First-principles data

Crystal & Symmetry & Case & Functional & Remark & Result \\
\hline
surface-hydroxylated m-HfO$_2$(-111) (2.3 OH_t and 2.3 OH_br per nm²) & - & surface Hf atom (bonded to 6 O, and to As of the adsorbate; 1.9 Å below the adsorbate-free surface's top heavy atom) beside intact adsorbed AsH3, coverage 0.76 per nm² & r2SCAN ΔSCF on r2SCAN+rVV10 geometries & its lab check passed, but had no case like this; its calibration, in a metal, may not carry over; less sure for a transition metal in a compound & Hf 4f7/2 BE (vs. E$_{vac}$ of the adsorbate-free surface, one-point calibration to experiment) 21.43 eV \\
TiN (titanium(III) nitride) & Fm-3m & Ru diffusion by exchange with a vacancy, on N's site, paired with a vacancy of N & PBEsol on r2SCAN geometries & not checked against measurements & impurity–vacancy binding energy (positive if attractive) 0.05 eV \\
B1 magnesium monoxide & - & B replacing Mg complexed with a Mg vacancy, in its lowest form at each charge & DD-r2SCAN & not checked against measurements & relaxation volume ΔV$_{rel}$ of the +1 charge state, Fermi energy at the valence band edge 4.7 Å³; relaxation volume in charge state +1 with the Fermi level at the conduction band minimum 15.0 Å³; (dE_f/dε_∥)_min over orientations, (001) biaxial strain, tension positive, q = +1, E$_F$ = E$_{VBM}$ -110 meV/%; maximum dE_f/dε over defect orientations for biaxial tensile strain in the (001) plane, q = +1, E$_F$ at the VBM -22 meV/%; rate of change of the formation energy with uniaxial-stress tensile strain along [110], q = +1, Fermi energy at the valence band edge, lowest value over orientations -89 meV/%; max ∂E$_{form}$/∂ε for [110] uniaxial stress, tension positive, maximum taken over orientations, charge state q = +1, ε$_F$ = VBM 20 meV/% \\
InGaZnO$_4$ (amorphous, quench rate = 3 K/ps) & - & Ga atom (bonded to 5 O; 3.95 Å from the defect) at an O vacancy (charge 0; the missing O was bonded to 1 In, 1 Ga and 2 Zn; nearest metals Zn at 1.7 Å, Ga at 1.8 Å, Zn at 2.3 Å, In at 2.4 Å and Zn at 2.9 Å) & DFT (r2SCAN) & not checked against measurements; a learned potential made the glass; with the core hole its sign may differ & Ga 1s XPS binding energy shift (initial-state approximation) referenced to the mean of all Ga sites in the defect-free film -0.18 eV; Ga 1s binding energy shift without final-state effects, relative to the same atom in the absence of the defect -0.10 eV \\